| formula | space group | functional | result |
|---|---|---|---|
| F$_{8}$GeNi$_{2}$ | No. 12 | r2SCAN+U shifted to the HSE06 gap | refractive index extrapolated to infinite wavelength 1.53; ε$_{∞}$ 2.33; real refractive index (589 nm) 1.54; optical anisotropy Δn in the long-wavelength limit 0.016; birefringence at 589 nm 0.016; V-number 70 |
| CuInPuS3 | Cmcm | r2SCAN shifted to the HSE06 gap | refractive index extrapolated to infinite wavelength 3.16; ε$_{∞}$ 10.0; real refractive index (589 nm) 2.72; optical anisotropy Δn in the long-wavelength limit 0.541; birefringence at 589 nm 0.794; direct absorption edge (α = 1 μm⁻¹) 1.29 eV |
| Cl$_{6}$CrNaRb$_{2}$ | No. 225 | r2SCAN+U+rVV10 shifted to the HSE06 gap | refractive index extrapolated to infinite wavelength 1.74; ε$_{∞}$ 3.03; real refractive index (589 nm) 1.78; V-number 28; direct absorption edge (α = 1 μm⁻¹) 4.23 eV; theoretical absorption onset energy minus bandgap 0.36 eV |
| Ba$_{2}$ClCuO$_{2}$ | No. 166 | r2SCAN shifted to the HSE06 gap | refractive index extrapolated to infinite wavelength 1.82; ε$_{∞}$ 3.33; real refractive index (589 nm) 1.87; optical anisotropy Δn in the long-wavelength limit 0.069; birefringence at 589 nm 0.085; V-number 22 |
| GaLuO$_{6}$Te | No. 149 | r2SCAN shifted to the HSE06 gap | refractive index extrapolated to infinite wavelength 1.88; ε$_{∞}$ 3.55; real refractive index (589 nm) 1.91; optical anisotropy Δn in the long-wavelength limit 0.040; birefringence at 589 nm 0.041; V-number 50 |
| GeSe$_{4}$Sr$_{3}$ | No. 25 | r2SCAN+rVV10 shifted to the HSE06 gap | refractive index extrapolated to infinite wavelength 2.60; ε$_{∞}$ 6.74; real refractive index (589 nm) 2.77; optical anisotropy Δn in the long-wavelength limit 0.247; birefringence at 589 nm 0.494; direct absorption edge (α = 1 μm⁻¹) 1.75 eV |
| F$_{8}$Ge$_{2}$Si | No. 12 | r2SCAN+rVV10 shifted to the HSE06 gap | refractive index extrapolated to infinite wavelength 1.59; ε$_{∞}$ 2.54; real refractive index (589 nm) 1.61; optical anisotropy Δn in the long-wavelength limit 0.047; birefringence at 589 nm 0.052; V-number 42 |
| Ca6Bi3P | C2/m | r2SCAN shifted to the HSE06 gap+SOC | refractive index extrapolated to infinite wavelength 3.15; ε$_{∞}$ 9.90; real refractive index (589 nm) 4.00; optical anisotropy Δn in the long-wavelength limit 0.107; birefringence at 589 nm 0.178; direct absorption edge (α = 1 μm⁻¹) 1.03 eV |
| BaF$_{4}$Pb | No. 123 | r2SCAN shifted to the HSE06 gap+SOC | refractive index extrapolated to infinite wavelength 1.67; ε$_{∞}$ 2.77; real refractive index (589 nm) 1.69; optical anisotropy Δn in the long-wavelength limit 0.005; birefringence at 589 nm 0.005; V-number 43 |
| NiGa2O4 | Imma | r2SCAN+U shifted to the HSE06 gap | refractive index extrapolated to infinite wavelength 1.94; ε$_{∞}$ 3.74; real refractive index (589 nm) 1.97; optical anisotropy Δn in the long-wavelength limit 0.013; birefringence at 589 nm 0.014; V-number 37 |
| monoclinic C9H16BNS | #9 | r2SCAN+rVV10 shifted to the HSE06 gap | refractive index extrapolated to infinite wavelength 1.72; ε$_{∞}$ 2.97; real refractive index (589 nm) 1.76; optical anisotropy Δn in the long-wavelength limit 0.138; birefringence at 589 nm 0.162; V-number 24 |
| AcNpO$_{5}$ | No. 71 | r2SCAN shifted to the HSE06 gap+SOC | refractive index extrapolated to infinite wavelength 2.04; ε$_{∞}$ 4.16; real refractive index (589 nm) 2.12; optical anisotropy Δn in the long-wavelength limit 0.025; birefringence at 589 nm 0.072; V-number 14 |
| Br$_{8}$Hg$_{2}$Tc | No. 12 | r2SCAN+rVV10 shifted to the HSE06 gap | refractive index extrapolated to infinite wavelength 2.31; ε$_{∞}$ 5.34; real refractive index (589 nm) 2.65; optical anisotropy Δn in the long-wavelength limit 0.099; birefringence at 589 nm 0.142; direct absorption edge (α = 1 μm⁻¹) 2.22 eV |
| C$_{14}$H$_{19}$IN$_{2}$ | No. 2 | r2SCAN+rVV10 shifted to the HSE06 gap | refractive index extrapolated to infinite wavelength 1.75; ε$_{∞}$ 3.06; real refractive index (589 nm) 1.79; optical anisotropy Δn in the long-wavelength limit 0.137; birefringence at 589 nm 0.151; V-number 28 |
| Na2TaNbTe4 | P-6m2 | r2SCAN+rVV10 shifted to the HSE06 gap | refractive index extrapolated to infinite wavelength 3.65; ε$_{∞}$ 13.3; real refractive index (589 nm) 3.20; optical anisotropy Δn in the long-wavelength limit 0.842; birefringence at 589 nm 0.278; direct absorption edge (α = 1 μm⁻¹) 1.09 eV |
| CaCo$_{2}$O$_{4}$ | No. 63 | r2SCAN+U shifted to the HSE06 gap | refractive index extrapolated to infinite wavelength 2.41; ε$_{∞}$ 5.80; real refractive index (589 nm) 2.62; optical anisotropy Δn in the long-wavelength limit 0.278; birefringence at 589 nm 0.392; V-number 6.8 |